Relaxed structures from a DFT study of the aqueous cleavage of the Sc-N bond of ScF2(H2O)-NHSc(OH)2(H2O) (a cluster model of ScN) by H3PO4; 3 further explicit waters

They can include metastable forms and fragments. Learned potentials proposed many of the starting structures.

The reactants' complex (2 F, 16 H, 1 N, 11 O, 1 P and 2 Sc atoms, singlet), relaxed in B3LYP-D4 in a continuum of water:
33
pbc="F F F"
O -1.764 -3.549 0.383
Sc -0.924 -1.822 0.385
O -2.431 -0.768 1.58
O -1.508 -0.555 -1.204
N 0.368 -1.155 1.999
Sc 0.705 0.988 2.084
O 2.529 0.711 0.94
F -1.15 1.191 2.733
F 1.67 1.641 3.599
O 2.482 0.797 -3.723
P 1.508 0.687 -2.423
O 2.198 -0.261 -1.417
O 1.36 2.084 -1.836
O 0.232 0.087 -2.986
O 0.127 2.148 0.414
O -2.48 1.874 -0.395
O 0.848 -2.307 -0.715
H -1.948 -4.164 1.106
H -2.104 0.045 2.048
H -0.824 -0.319 -1.926
H -1.944 0.294 -0.947
H -0.055 -1.443 2.888
H 2.447 0.325 -0.002
H 3.296 0.292 1.359
H 3.338 1.209 -3.521
H -3.166 1.872 0.293
H -2.796 2.491 -1.074
H 0.643 2.137 -0.469
H -3.297 -0.557 1.2
H 1.417 -1.517 -1.04
H -0.831 2.134 0.172
H 1.264 -1.649 1.942
H 0.791 -2.943 -1.445

The products' complex (2 F, 16 H, 1 N, 11 O, 1 P and 2 Sc atoms, singlet), relaxed in B3LYP-D4 in a continuum of water:
33
pbc="F F F"
O 2.11 -0.28 0.827
Sc 1.718 1.408 -0.141
O 1.671 0.355 -2.07
O -0.353 1.88 -0.647
N 1.132 2.38 1.848
Sc -1.817 -0.48 1.629
O 0.159 -0.757 2.422
F -1.794 1.464 1.615
F -2.594 -1.261 3.194
O -2.829 -1.779 -1.738
P -1.232 -1.474 -1.56
O -0.429 -2.62 -2.115
O -0.957 -0.131 -2.227
O -1.125 -1.388 -0.023
O -3.756 -0.596 0.576
O 2.18 -2.224 -1.427
O 3.199 2.604 -0.484
H 2.246 -1.069 0.271
H 0.723 0.173 -2.321
H -0.961 1.908 0.126
H -0.729 1.172 -1.255
H 1.82 2.176 2.577
H 0.393 -0.455 3.313
H 0.97 -0.592 1.811
H -4.414 0.117 0.58
H 1.26 -2.488 -1.695
H 2.779 -2.837 -1.878
H 1.069 3.399 1.784
H 2.047 -0.557 -1.958
H 4.129 2.548 -0.224
H -3.69 -0.936 -0.346
H 0.224 2.05 2.191
H -3.147 -1.707 -2.654

An intermediate (2 F, 16 H, 1 N, 11 O, 1 P and 2 Sc atoms, singlet), relaxed in B3LYP-D4 in a continuum of water:
33
pbc="F F F"
O -1.851 -0.688 3.454
Sc -0.526 -0.979 1.73
O 0.862 -1.885 0.318
O 1.052 0.007 2.451
N -1.349 0.767 0.807
Sc -0.833 1.172 -1.323
O -0.371 1.499 -3.494
F -2.163 2.574 -1.535
F -1.818 -0.504 -1.772
O 2.561 1.006 0.62
P 1.932 1.333 -0.798
O 1.113 0.098 -1.293
O 0.814 2.396 -0.659
O 3.072 1.722 -1.701
O 2.174 1.806 -4.227
O -0.434 -2.976 2.723
O -2.057 -1.915 0.395
H -2.185 0.199 3.668
H 1.044 -1.173 -0.383
H 1.931 0.632 1.339
H 2.592 1.769 -3.321
H -1.985 -2.868 0.234
H 1.727 -2.139 0.675
H 0.574 1.6 -3.81
H 0.933 0.658 3.158
H -0.886 2.184 -3.948
H -1.082 1.602 1.335
H -2.373 0.742 0.827
H 2.516 1.031 -4.699
H -0.038 -3.713 2.231
H -1.199 -3.346 3.193
H -1.696 -1.136 4.303
H -2.053 -1.475 -0.499

An intermediate (2 F, 16 H, 1 N, 11 O, 1 P and 2 Sc atoms, singlet), relaxed in B3LYP-D4 in a continuum of water:
33
pbc="F F F"
O -2.53 0.107 1.393
Sc -0.661 0.87 2.185
O -0.691 1.986 0.267
O -0.894 0.446 4.07
N 0.302 -0.973 1.549
Sc 1.383 -1.106 -0.371
O 2.461 -1.075 -2.351
F 2.479 -2.634 0.111
F 2.485 0.446 0.22
O -1.371 -1.121 -3.258
P -1.098 -0.982 -1.692
O -0.082 0.171 -1.455
O -0.305 -2.207 -1.192
O -2.446 -0.765 -1.056
O 0.95 -1.382 -4.606
O -1.477 2.907 2.754
O 1.399 1.659 2.244
H -3.004 -0.55 1.926
H -0.461 1.353 -0.484
H -1.272 0.978 4.783
H 1.075 -2.232 -5.059
H 1.907 1.507 3.056
H -0.1 2.749 0.183
H 1.946 -1.193 -3.188
H -0.542 -1.235 -3.797
H 3.252 -1.629 -2.441
H -0.369 -1.745 1.589
H 1.002 -1.193 2.266
H 1.099 -0.704 -5.285
H -1.904 3.49 2.106
H -1.944 3.039 3.593
H -2.518 -0.244 0.44
H 1.929 1.26 1.498

An intermediate (2 F, 16 H, 1 N, 11 O, 1 P and 2 Sc atoms, singlet), relaxed in B3LYP-D4 in a continuum of water:
33
pbc="F F F"
O -1.787 -0.125 3.778
Sc -0.659 -0.612 2.268
O 0.898 -1.613 1.046
O 0.923 0.845 2.583
N -1.522 0.709 0.775
Sc -1.115 0.449 -1.38
O -0.627 0.029 -3.543
F -2.652 1.457 -2.007
F -1.792 -1.417 -1.202
O 2.149 1.623 0.418
P 1.518 1.318 -0.915
O 1.004 -0.143 -1.063
O 0.257 2.133 -1.27
O 2.653 1.582 -2.006
O 1.737 1.022 -4.481
O -1.921 -2.142 1.295
O 0.187 -2.166 3.678
H -1.785 -0.456 4.685
H 1.038 -1.088 0.196
H 1.409 1.167 1.753
H 2.356 1.398 -2.938
H 0.073 -2.094 4.639
H 1.774 -1.738 1.441
H 0.215 0.381 -3.925
H 0.706 1.635 3.103
H -1.316 0.203 -4.202
H -1.318 1.683 1.017
H -2.539 0.62 0.867
H 1.64 1.795 -5.06
H -2.843 -2.21 1.589
H -1.951 -1.974 0.312
H 2.278 0.391 -4.983
H 1.009 -2.661 3.533

An intermediate (2 F, 16 H, 1 N, 11 O, 1 P and 2 Sc atoms, singlet), relaxed in B3LYP-D4 in a continuum of water:
33
pbc="F F F"
O -2.23 -0.138 1.385
Sc -0.251 0.48 1.984
O -0.177 1.39 -0.051
O -0.419 0.116 3.892
N 0.591 -1.41 1.276
Sc 1.723 -1.361 -0.58
O 2.168 0.141 -2.083
F 2.648 -3.012 -0.862
F 3.116 -0.349 0.443
O -1.915 -2.022 -3.129
P -1.447 -1.272 -1.771
O -1.521 0.237 -1.999
O 0.009 -1.747 -1.636
O -2.333 -1.732 -0.629
O 0.339 1.179 -3.649
O -0.972 2.55 2.482
O 1.823 1.213 2.043
H -2.84 -0.441 2.075
H -0.71 0.994 -0.808
H -0.169 -0.687 4.369
H -0.433 0.836 -3.115
H 2.241 1.298 2.915
H 0.682 1.637 -0.426
H 2.827 0.825 -1.888
H -2.847 -1.865 -3.351
H 1.505 0.537 -2.73
H -0.164 -2.098 1.198
H 1.206 -1.758 2.019
H 0.271 0.746 -4.513
H -1.34 3.119 1.787
H -1.506 2.707 3.277
H -2.317 -0.784 0.597
H 2.442 0.672 1.476

An intermediate (2 F, 16 H, 1 N, 11 O, 1 P and 2 Sc atoms, singlet), relaxed in B3LYP-D4 in a continuum of water:
33
pbc="F F F"
O 2.771 2.73 0.282
Sc 1.3 1.676 -0.416
O -0.405 0.947 -1.662
O -0.337 2.577 0.659
N 1.346 0.02 1.008
Sc 0.334 -1.866 0.518
O -0.955 -3.665 -0.023
F 1.112 -1.875 -1.317
F 1.635 -3.123 1.243
O -2.874 -0.857 2.106
P -2.655 -0.175 0.77
O -1.426 -0.79 0.043
O -3.933 -0.479 -0.186
O -2.581 1.336 0.799
O -0.582 -1.981 2.549
O 1.214 3.193 -2.09
O 2.419 0.316 -1.743
H 3.182 3.553 -0.013
H -0.194 0.556 -2.524
H -1.227 2.08 0.728
H -0.159 2.965 1.529
H 0.965 0.353 1.9
H -1.702 -3.512 -0.624
H -0.527 -4.478 -0.335
H -1.521 -1.611 2.516
H 2 3.708 -2.331
H 0.74 3.014 -2.917
H -4.141 -1.425 -0.255
H -0.884 0.244 -1.138
H 2.015 -0.594 -1.677
H -0.626 -2.85 2.974
H 2.328 -0.201 1.206
H 3.37 0.213 -1.58

The products' complex (2 F, 16 H, 1 N, 11 O, 1 P and 2 Sc atoms, singlet), relaxed in B3LYP-D4 in a continuum of water:
33
pbc="F F F"
O 1.32 0.739 2.22
Sc 1.857 0.84 0.277
O 1.681 0.73 -1.976
O -0.266 1.53 -0.04
N 2.288 3.091 0.137
Sc -2.218 -1.089 1.418
O -0.408 -1.102 2.569
F -2.28 0.826 1.692
F -3.004 -2.364 2.613
O -3.051 -1.275 -2.138
P -1.569 -1.182 -1.86
O -0.775 -2.307 -2.702
O -0.9 0.12 -2.252
O -1.29 -1.514 -0.354
O -4.078 -1.087 0.246
O 1.368 -1.307 0.016
O 3.774 0.499 0.332
H 2.016 0.657 2.888
H 1.892 1.517 -2.501
H -0.934 1.412 0.667
H -0.653 1.104 -0.848
H 1.438 3.66 0.138
H 0.06 -1.936 2.731
H 0.31 -0.365 2.448
H -1.131 -3.204 -2.588
H 1.778 -1.736 -0.751
H 0.39 -1.468 -0.073
H 2.863 3.416 0.919
H 0.757 0.456 -2.235
H 4.568 0.938 0.003
H -3.846 -1.185 -0.733
H 2.802 3.334 -0.715
H -4.757 -1.749 0.451

The reactants' complex (2 F, 16 H, 1 N, 11 O, 1 P and 2 Sc atoms, singlet), relaxed in B3LYP-D4 in a continuum of water:
33
pbc="F F F"
O 1.652 3.68 -0.687
Sc 0.766 1.974 -0.592
O 1.501 -3.614 0.75
O -0.978 2.588 0.483
N 1.453 0.841 1.101
Sc 1.505 -1.355 0.958
O -0.685 1.472 -2.097
F 2.964 -1.179 -0.383
F 2.534 -1.665 2.564
O -3.12 1.238 0.46
P -3.057 -0.216 0.024
O -2.749 -1.208 1.137
O -4.573 -0.512 -0.491
O -2.121 -0.427 -1.181
O -0.372 -1.475 2.032
O 0.179 -1.529 -0.779
O 2.291 0.919 -1.753
H 1.245 4.558 -0.69
H 1.263 -4.009 -0.105
H -1.851 2.036 0.481
H -0.872 2.953 1.374
H 0.92 1.102 1.936
H -0.365 1.213 -2.975
H -1.333 0.74 -1.788
H -1.317 -1.355 1.656
H 0.591 -1.534 -1.656
H -0.742 -1.124 -0.899
H -4.705 -1.432 -0.771
H 2.251 -4.131 1.084
H 2.665 0.1 -1.324
H -0.397 -1.191 2.958
H 2.419 1.127 1.296
H 3.036 1.417 -2.124

A reactant or product on its own (2 F, 4 H, 5 O, 1 P and 1 Sc atoms, singlet), relaxed in B3LYP-D4 in a continuum of water:
13
pbc="F F F"
O 0.257 -1.411 -0.94
P -0.641 -0.23 -1.089
O -2.127 -0.772 -1.243
O -0.341 0.646 -2.382
O -0.58 0.784 0.053
Sc 0.479 0.94 1.761
O 1.428 -0.916 1.384
F 1.726 2.358 1.776
F -0.589 0.859 3.319
H -2.81 -0.09 -1.372
H -0.32 0.147 -3.218
H 2.389 -1.037 1.456
H 1.131 -1.28 0.496
